HSE06 run on diamond cubic silicon (Fd3̄m, no. 227), Au_Si-Ge_Si pair, charge 0, spin 3/2, about C3v symmetry, nucleus: Si with 3 Si at 2.34 Å and 1 Au at 2.42 Å, 2.42 Å from the atom with the most spin, mean of 3 alike (remark: the ground state is unsure; the isotropic part lacks core polarization) finished: eigenvalue of A(²⁹Si) closest to zero = -22.7 MHz, ²⁹Si hyperfine parameter A2 (principal values ordered by magnitude) = -22.8 MHz, ²⁹Si A-tensor eigenvalue of greatest magnitude = -57.2 MHz
HSE06 run on α-quartz silica, B_Si-Hf_Si pair, charge 0, spin 1/2, about C1 symmetry, nucleus: Si with 4 O at 1.60 to 1.61 Å, 4.26 Å from the atom with the most spin (remark: the isotropic part lacks core polarization) finished: eigenvalue of A(²⁹Si) closest to zero = -1.02 MHz, ²⁹Si hyperfine parameter A2 (principal values ordered by magnitude) = -1.32 MHz, ²⁹Si A-tensor eigenvalue of greatest magnitude = -1.86 MHz
HSE06 run on 4H-silicon carbide, Be_Si-S_C pair, 4H polytype, charge +1, spin 1/2, on the hexagonal site of Si and the quasi-cubic site of C, about C1 symmetry, nucleus: Si with 4 C at 1.87 to 1.90 Å, 1.87 Å from the atom with the most spin (remark: the isotropic part lacks core polarization) finished: eigenvalue of A(²⁹Si) closest to zero = 23.6 MHz, ²⁹Si hyperfine parameter A2 (principal values ordered by magnitude) = 27.7 MHz, ²⁹Si A-tensor eigenvalue of greatest magnitude = 29.6 MHz
HSE06 run on hafnon (hafnium silicate), Si_Hf-V_O pair, charge +1, spin 1/2, about Cs symmetry, nucleus: Si with 5 O at 1.69 to 1.98 Å and 1 Si at 2.54 Å, part of the defect, 4.28 Å from the atom with the most spin (remark: this charge is never the stable one; the isotropic part lacks core polarization) finished: eigenvalue of A(²⁹Si) closest to zero = 0.22 MHz, ²⁹Si hyperfine parameter A2 (principal values ordered by magnitude) = 0.39 MHz, ²⁹Si A-tensor eigenvalue of greatest magnitude = -0.90 MHz
HSE06 run on beta-Si3N4 (P63/m), Mg on Si's site next to interstitial O, charge -1, spin 1/2, about Cs symmetry, nucleus: Si with 4 N at 1.72 to 1.75 Å, 2.76 Å from the atom with the most spin (remark: the isotropic part lacks core polarization) finished: eigenvalue of A(²⁹Si) closest to zero = 0.59 MHz, ²⁹Si hyperfine parameter A2 (principal values ordered by magnitude) = 2.15 MHz, ²⁹Si A-tensor eigenvalue of greatest magnitude = 2.42 MHz